Calculated properties

1. alpha-quartz silica (space group No. 154), Ag replacing Si, charge +1, spin 1, about C1 symmetry, nucleus: Ag with 4 O at 1.89 to 2.23 Å, part of the defect, 2.23 Å from the atom with the most spin: HSE06 (remark: transition-metal guests' couplings missed their lab check; a lower, rearranged state exists; may be spin-contaminated; the orbital term is left out, and may be large) axial ¹⁰⁷Ag hyperfine coupling b (A∥ = a + 2b) 3.57 MHz
2. clean Cu2O(111), recoil ejection of Cu from the surface, single recoil event of 4.418 eV, Cu knocked outward at 0° to the surface normal, starting 1.23 Å below the highest atom, 1 Cu-O bond to the substrate, 1.24 nm² supercell at 0 K: r2SCAN molecular dynamics (remark: may be off, as the trajectory didn't conserve energy well) gain in potential energy (at 15.23 fs) 0.43 eV, gain in potential energy (at 31.24 fs) 0.97 eV, gain in potential energy (at 45.57 fs) 1.42 eV, gain in potential energy (at 63.57 fs) 2.01 eV, gain in potential energy (at 84.57 fs) 2.61 eV, gain in potential energy (at 108.57 fs) 3.14 eV
3. the reaction SiI2CH3* → CH3* + SiI2* on Sc/Si-terminated ScSi(010) (axes c < a < b): r2SCAN+rVV10//rev-vdW-DF2 (remark: the same calculation in rev-vdW-DF2 missed its lab check; only an estimate, as no saddle converged; a reactant or product has no intact minimum; further bonds break past the saddle) activation barrier from the adsorbed reactant 0.45 eV
4. clean AlAs(001)-c(4×4)β, reaction AsH2C(CH3)3(g) → AsHC(CH3)3* + H* (dissociative adsorption) at the two atoms of one dimer (bare As and bare As), the dimer is the middle one of its block, 1.28 nm² cell: transition-state theory on rev-vdW-DF2//r2SCAN+rVV10 (remark: r2SCAN+rVV10 missed its lab check on barriers) log10 of the rate constant of crossing the barrier in s⁻¹ (from the adsorbed state, 400 °C) 1.0, log10 of the rate constant of crossing the barrier in s⁻¹ (from the adsorbed state, 550 °C) 3.2, log10 of the rate constant of crossing the barrier in s⁻¹ (from the adsorbed state, 700 °C) 4.7
5. MgO(111) hydroxylated to 13.1 bridging OH per nm², band of the O-H stretch of hydrogen-bonded OH bonded to three Mg (the higher in wavenumber of 2 such; one mode per cell) at the reacting site after the step O-H* + Hf(NMe2)4 → O-Hf(NMe2)3* + HNMe2, supercell cross-section 0.9 nm²: rev-vdW-DF2 (remark: such values missed their lab check in r2SCAN+rVV10; the product may have lower forms) harmonic wavenumber 3464 cm-1
6. Ta3N5 in non-crystalline form, reaction Ta-N + CH3OH → Ta-OCH3 + H-N of one molecule with one Ta-N bond, on average for 3 bonds taken as representative: r2SCAN on r2SCAN+rVV10 geometries (remark: the same calculation in r2SCAN+rVV10 missed its lab check on reaction energies; a learned potential made the glass; the search is unsure in glasses with a metal; many such bonds gave no path; at some sites the attacked bond doesn't fully break) reaction energy (from the free gas and the empty glass, negative if favourable) 3.06 eV
7. decomposition of surface-bound CH2CH to surface-bound CH2 and CH on aluminum-terminated NiAl(100): optB88-vdW//rev-vdW-DF2 (remark: the same calculation in rev-vdW-DF2 missed its lab check; only an estimate, as no saddle converged) activation barrier from the adsorbed reactant 1.43 eV
8. scission of the Si-N bond of SiF3-NHSi(NH2)3 (a Si3N4 model cluster) by HF2⁻ in aqueous solution, 3 extra explicit H2O, [etchant] = 1 M, associative pathway: PBE0-D3(BJ)/SMD//B3LYP-D4 (remark: this method missed its lab check; the change with temperature is unreliable; another path, with a much lower barrier, may be taken instead; ωB97M-V's Si-N barriers are far below those from measured etch rates) log10 of the Eyring rate per bond in s⁻¹ (80 °C, 1 mol/L of etchant) 5.9